Calculated properties

With CHGNet 0.3.0 (machine-learned potential), we obtain for Nb7B6S (space group P-1) (close pair) a pair interaction energy (negative = attractive) of -0.301 eV.

Calculations on In₉Ga₃SbSe₁₁ (space group Cm, #8) (short dopant–dopant distance) with r2SCAN+D3(BJ) (remark: doubtful: the reference from which the result counts may be unsound) yield a pair interaction energy (negative = attractive) of -0.294 eV.

Calculations on Sc₁₀TaGe₅ (space group Amm2, #38) (pair arrangement: intermediate) with DFT (PBEsol) (remark: doubtful) yield a pair interaction energy (negative = attractive) of 0.064 eV.

With hybrid DFT (HSE06), we obtain for Mg7InCu2Ga2 (space group I212121) (far pair) (remark: doubtful: it includes the strain energy of another functional's geometry) a pair interaction energy (negative = attractive) of 0.082 eV.

With SevenNet-0 (machine-learned potential), we obtain for Y₄Ru₆SiGe₉ (space group P1, #1) (two widely spaced dopants) a pair interaction energy (negative = attractive) of 0.160 eV.

With DFT (r2SCAN), we obtain for Ag9Ga2Sn16 (space group Cm) (close pair) (remark: doubtful) a pair interaction energy (negative = attractive) of 0.045 eV.

Calculations on Ti₂TaNbAl₁₀Hg₂ (space group Pmm2, #25) (two widely spaced dopants) with PET-MAD-S 1.6 (machine-learned potential) yield a pair interaction energy (negative = attractive) of -0.663 eV.

Calculations on Na2ZrGe2SO6 (space group P1) (close pair) with DFT (PBEsol) (remark: doubtful: the reference from which the result counts may be unsound) yield a pair interaction energy (negative = attractive) of 0.197 eV.

With hybrid DFT (HSE06), we obtain for Zn₁₀S₂TeSe₇ (space group P1, #1) (short dopant–dopant distance) (remark: doubtful: the cell, or its vacuum, may be too small for this result) a pair interaction energy (negative = attractive) of -0.006 eV.

Calculations on AlCo₇Si₈ (space group P1, #1) (pair arrangement: intermediate) with hybrid DFT (HSE06) (remark: doubtful: it includes the strain energy of another functional's geometry) yield a pair interaction energy (negative = attractive) of 0.041 eV.

Calculations on Ir₁₄PtAl₃ (space group Pm, #6) (short dopant–dopant distance) with PET-OMat-S (machine-learned potential) yield a pair interaction energy (negative = attractive) of 0.123 eV.

With GFN1-xTB (tight binding), we obtain for Ga₆Al₉As₂P₁₀Sb₃ (space group P1, #1) (two widely spaced dopants) a pair interaction energy (negative = attractive) of 0.127 eV.

Calculations on Mg₆La₃Zn₃AsP₈ (space group P-62m, #189) (pair arrangement: intermediate) with DFT (PBEsol) yield a pair interaction energy (negative = attractive) of 0.000 eV.

Calculations on GaPb₅STe₅ (space group P1, #1) (short dopant–dopant distance) with vdW-DF2 (remark: doubtful: it includes the strain energy of another functional's geometry) yield a pair interaction energy (negative = attractive) of -0.287 eV.

With hybrid DFT (HSE06), we obtain for Ta₃Co₆AsP₅ (space group P31m, #157) (pair arrangement: intermediate) (remark: doubtful: it includes the strain energy of another functional's geometry) a pair interaction energy (negative = attractive) of -0.031 eV.

With hybrid DFT (HSE06), we obtain for La₃Pd₃Ag₃Al₅Ga (space group P1, #1) (pair arrangement: intermediate) (remark: doubtful: it includes the strain energy of another functional's geometry) a pair interaction energy (negative = attractive) of -0.052 eV.